Computed values

CGeSi14 (P-4m2) by GFN1-xTB (tight binding) => average volume per atom 20.4 A^3/atom
Al2 Ga1 In3 N6 (P3m1, trigonal) by PBEsol => average volume per atom 13.1 A^3/atom
Hf2 N5 Ti3 (R3̄m, rhombohedral) by PET-OMAD-S (machine-learned potential) => average volume per atom 10.2 A^3/atom
O6 Pb2 Ti1 Zr1 (Pmm2, orthorhombic) by PBE => average volume per atom 14.3 A^3/atom